- bare W(110) versus methylated amorphous SiO<sub>2</sub> (SiOCH model) with 2.8 Si-CH<sub>3</sub> per nm² and 1.4 OH per nm², initial uptake of tetrakis(dimethylamido)hafnium after the inhibitor bis(dimethylamino)dimethylsilane (100 Pa; a layer with a one-molecule gap in each cell wherever it stays, which leaves SiOCH with none), p<sub>precursor</sub> = 10 Pa: transition-state theory on r2SCAN+rVV10 (no better than guessing on published processes) (remark: this method missed its lab check on sticking probabilities; first steps on ideal surfaces, not a film's selectivity; one patch of a glass that a learned potential made; the slab may have a lower form; this approach missed its lab check on selectivity; uptake on SiOCH may be too high; uptake on W(110) may be too high) log10[uptake rate on W(110) / uptake rate on SiOCH] at 150 °C 0.0, log10[uptake rate on W(110) / uptake rate on SiOCH] at 250 °C 0.0, log10[uptake rate on W(110) / uptake rate on SiOCH] at 350 °C 0.0